* Fm-3m Th(110) on Pm-3m NiAl(110): r2SCAN+rVV10 ideal work of separation (W_sep) 2.41 J m-2, shortest nearest-neighbour distance across the interface 2.69 Å, work function difference (Th minus NiAl) -1.76 eV
* cubic Fe(110)/monoclinic XeF₄(102̄): r2SCAN+rVV10 with HSE06 band edges (remark: this method failed a lab check: a barrier's change between two metals on one substrate) ΦBn 3.07 eV, ΦBp 1.57 eV
* rhombohedral Ga₂O₃(011̄2) deposited on hexagonal Ru(101̄1): r2SCAN+rVV10 (remark: this method missed its lab check) out-of-plane ε∞ of the film 4.03
* cubic HoTl(110) deposited on cubic MnO(100): r2SCAN+rVV10 shortest nearest-neighbour distance across the interface 2.22 Å, interface dipole 1.39 eV
* SrHfO₃/Sr₀.₅Pb₀.₅SnO₃ heterojunction, coherently strained to (001)-oriented NdScO₃: a dielectric-dependent hybrid+SOC hole barrier from SrHfO₃ into Sr₀.₅Pb₀.₅SnO₃ -0.921 eV, theoretical Eg(SrHfO₃) 6.321 eV, theoretical Eg(Sr₀.₅Pb₀.₅SnO₃) 3.345 eV
* cubic ThN(110) deposited on orthorhombic Zn₂SnO₄(100) [spinel (110)]: r2SCAN+rVV10 (remark: this method failed a lab check: work of separation) ideal work of separation (W_sep) 4.15 J m-2
* InAs₀.₃₇₅Sb₀.₆₂₅/In₀.₄₃₇₅Ga₀.₅₆₂₅Sb heterojunction, coherently strained to (001)-oriented In₀.₅₆₂₅Al₀.₄₃₇₅Sb: HSE06+SOC (remark: a layer has next to no gap) electron barrier from InAs₀.₃₇₅Sb₀.₆₂₅ into In₀.₄₃₇₅Ga₀.₅₆₂₅Sb 0.292 eV, hole barrier from InAs₀.₃₇₅Sb₀.₆₂₅ into In₀.₄₃₇₅Ga₀.₅₆₂₅Sb -0.162 eV, theoretical Eg(InAs₀.₃₇₅Sb₀.₆₂₅) -0.034 eV, theoretical Eg(In₀.₄₃₇₅Ga₀.₅₆₂₅Sb) 0.096 eV
* Ru(0001)–ZrO₂(1̄11) (baddeleyite structure) interface: r2SCAN+rVV10 interfacial distance 1.85 Å
* amorphous Lu₀.₅Zr₀.₅O₁.₅N₀.₁₇/Ge stack: r2SCAN with hybrid band edges (remark: a learned potential made the glass; this method failed its lab check) conduction band offset (Lu₀.₅Zr₀.₅O₁.₅N₀.₁₇ minus Ge) 2.178 eV, valence band offset (barrier for holes from Ge into Lu₀.₅Zr₀.₅O₁.₅N₀.₁₇) 2.026 eV
* C in place of Si at the interface of NiSi2(001) on Si(001), 0.84×10¹⁴ per cm²: r2SCAN meta-GGA (remark: another sort of site lies lower; an idealized interface; this method failed its lab check) E_seg (from bulk Si) -0.09 eV, dopant energy at the interface relative to that in bulk NiSi₂ -2.55 eV, electron Schottky barrier height shift, doped minus undoped 0.05 eV
* Rh(111) on Sr2TiO4(001) (K2NiF4 structure): r2SCAN+rVV10 interfacial distance 2.40 Å
* Si(110) covered by CoSi, with Cl segregated at the interface: r2SCAN meta-GGA areal energy density of the interface 1.27 J m-2
* Pmmn Ag3Sn(100) on P63/mmc Re(10-11): r2SCAN+rVV10 ideal work of separation (W_sep) 3.25 J m-2, shortest nearest-neighbour distance across the interface 2.77 Å, work function difference (Ag₃Sn minus Re) -0.61 eV
* In₀.₃₁₂₅Ga₀.₆₈₇₅As/InAs₀.₁₂₅P₀.₈₇₅ heterojunction, coherently strained to (001)-oriented InP: HSE06+SOC electron barrier from In₀.₃₁₂₅Ga₀.₆₈₇₅As into InAs₀.₁₂₅P₀.₈₇₅ 0.223 eV, hole barrier from In₀.₃₁₂₅Ga₀.₆₈₇₅As into InAs₀.₁₂₅P₀.₈₇₅ 0.422 eV, theoretical Eg(In₀.₃₁₂₅Ga₀.₆₈₇₅As) 0.589 eV, theoretical Eg(InAs₀.₁₂₅P₀.₈₇₅) 1.234 eV
* largely disordered Pd₃La gate on amorphous ZrO₂, with 2 interfacial O atoms per nm²: r2SCAN meta-GGA (remark: a learned potential made the glass; this method failed its lab check) effective workfunction Φ_eff 4.141 eV
* AlAs0.9375P0.0625/In0.1875Al0.5Ga0.3125P on GaAs(110): HSE06+SOC electron barrier from AlAs₀.₉₃₇₅P₀.₀₆₂₅ into In₀.₁₈₇₅Al₀.₅Ga₀.₃₁₂₅P 0.017 eV, hole barrier from AlAs₀.₉₃₇₅P₀.₀₆₂₅ into In₀.₁₈₇₅Al₀.₅Ga₀.₃₁₂₅P 0.084 eV, theoretical Eg(AlAs₀.₉₃₇₅P₀.₀₆₂₅) 1.986 eV, theoretical Eg(In₀.₁₈₇₅Al₀.₅Ga₀.₃₁₂₅P) 2.087 eV